Calculated properties

Within HSE06, the C_Si–C_O center in alpha-quartz SiO2 (charge -1, spin 1/2, about C1 symmetry, nucleus: O with 1 C at 1.41 Å and 1 Si at 1.62 Å, 2.45 Å from the atom with the most spin) (remark: this charge is never the stable one) is found to have an isotropic ¹⁷O hyperfine coupling a of -23.6 MHz, an axial ¹⁷O hyperfine coupling b (A∥ = a + 2b) of -3.97 MHz, a quadrupole coupling eQVzz/h of ¹⁷O of -9.93 MHz, a field-gradient asymmetry η of 0.21, a net spin on the atom (in its Voronoi cell) of 0.025 electrons and a net s spin on the atom (in its PAW sphere) of 0.003 electrons.
As on O's site in monoclinic HfO2 (space group P21/c) (charge +2, spin 1/2, on the O site with 3 Hf at a mean 2.08 Å, about C1 symmetry, nucleus: O with 3 Hf at 2.09 to 2.21 Å and 1 As at 2.25 Å, 2.25 Å from the atom with the most spin) was studied in r2SCAN on HSE06 geometries (remark: this charge is never the stable one; in a test radical the isotropic part was over 25% off the all-electron value), where its isotropic ¹⁷O hyperfine coupling a equals -23.9 MHz and its axial ¹⁷O hyperfine coupling b (A∥ = a + 2b) equals -9.44 MHz.